La2Rh4IrAs3 (space group P-4m2) was studied in GGA-PBEsol, where its energy of formation equals -0.78 eV/atom.
CdGaCsCl<sub>6</sub> (space group #149) was studied in HSE, where its energy of formation equals -1.42 eV/atom.